Calculated properties

compound & system & method & remark & infrared band strength per cell for out-of-plane polarisation [km/mol] \\
\hline
α-cristobalite SiO2(101) surface with 4.9 single silanol groups per nm² & band of the O-H stretch of OH bonded to Si (one mode per cell) at the reacting site before the step O-SiMe3* + SiCl4 → O-SiCl3* + SiMe3Cl (earlier: SiMe3(NMe2) binds at O-H and loses NMe2 as HNMe2), A_cell = 1.6 nm² & DFT (PBEsol) & not checked against measurements & 32 \\